First-principles data

We ran r2SCAN+U on orthoferrite FeO3Sm (temperature: 300 K) and found that its median mean free path of heat-carrying phonons is 58 nm, its median v_g (heat carriers) is 3.0 km/s and its median τ of heat-carrying phonons is 16 ps.
We ran r2SCAN+U on MnNiO6Ti2 (R3) (temperature: 300 K) and found that its median mean free path of heat-carrying phonons is 58 nm, its median v_g (heat carriers) is 4.0 km/s and its median τ of heat-carrying phonons is 11 ps.
We ran DFT-r2SCAN on Al2O3 (C2/m) (temperature: 600 K) and found that its median mean free path of heat-carrying phonons is 39 nm, its median v_g (heat carriers) is 5.7 km/s and its median τ of heat-carrying phonons is 6.4 ps.
We ran DFT-r2SCAN on GeO4Ti (I-4m2) (temperature: 300 K) and found that its median mean free path of heat-carrying phonons is 47 nm, its median v_g (heat carriers) is 3.8 km/s and its median τ of heat-carrying phonons is 11 ps.